Q: What does DD-PBE0 on HSE06 geometries give for a copper interstitial defect paired with calcium at the hafnium position in monoclinic HfO2 (charge 0, spin 1/2, about C1 symmetry, nucleus: Hf with 7 O at 2.00 to 2.27 Å, 3.74 Å from the atom with the most spin) (remark: hardly checked against measurements for such a metal; the isotropic part lacks core polarization)?
A: The ¹⁷⁷Hf Fermi contact hyperfine interaction is 4.33 MHz and the ¹⁷⁷Hf anisotropic hyperfine parameter b (A∥ = a + 2b) is 0.81 MHz.

Task: estimate the transition-state theory on RPBE with r²SCAN+rVV10's prefactor result for a single Sb adatom at an A step (with a square microfacet) of Al(111) (remark: the same calculation in r2SCAN+rVV10 missed its lab check on barriers).
Answer: adatom jump rate per path on the terrace at 25 °C 6.2e+08 s⁻¹, adatom jump rate per path on the terrace at 100 °C 3.2e+09 s⁻¹, adatom jump rate per path on the terrace at 250 °C 2e+10 s⁻¹ and adatom jump rate per path on the terrace at 400 °C 5.7e+10 s⁻¹

Q: What does one-shot HSE06 on r²SCAN+rVV10 orbitals and geometries give for a freestanding (100)-oriented ZrO2 thin film 6 cation layers thick, cut from the ferroelectric orthorhombic Pca2_1 phase (Ps ∥ c, clean 1×2 surface supercell, 1 Al_Zr and 1 F_O per 51 Å² cell, placed in the surface cation layer) (remark: the same calculation in r2SCAN+rVV10 missed its lab check; the doped film is only metastable; the doped film is only metastable with the dopants in the middle)?
A: The Al segregation energy with respect to the middle of the slab (negative values favor segregation) is -1.531 eV per Al.

Q: What does PW6B95-D3(BJ)//ωB97X-D3(BJ) give for the reactant complex of the gas-phase ligand exchange PtH(CH3)2Cp + BH3 → PtH2(CH3)Cp + BH2CH3 (singlet state) (remark: not checked against measurements)?
A: The enthalpy at 298 K with respect to the infinitely separated reactants is -46.0 kJ/mol.